According to rev-vdW-DF2, Ta2W2S7Se (P3m1) has a volume per atom of 18.9 Å^3/atom.

At the r2SCAN level, ordered ZnS0.5Se0.5 (P3m1) (pressure: 1 GPa) shows a volume per atom of 20.8 Å^3/atom.

According to HSE03, Ti2HfN (Cmmm) has a volume per atom of 14.8 Å^3/atom.

At the r2SCAN level, AlCdCuS3 (Cm) shows a volume per atom of 20.5 Å^3/atom.

According to HISS, Zr4GeSi (I422) (-4.5% biaxial strain in the (100) plane) has a volume per atom of 18.3 Å^3/atom.

At the PET-MAD-S 1.6+D3(BJ) (machine-learned potential) level, CaSrPBr (R3m) shows a volume per atom of 28.9 Å^3/atom.

At the PBEsol level, YLuO4 (Cm) shows a volume per atom of 12.3 Å^3/atom.

According to HSE06, Cd2HgS2Se (P1) has a volume per atom of 23.9 Å^3/atom.